tetragonal NiCu [P4/nmm, tetragonal] by GGA-PBEsol -> total magnetic moment per atom 0.23 μB per atom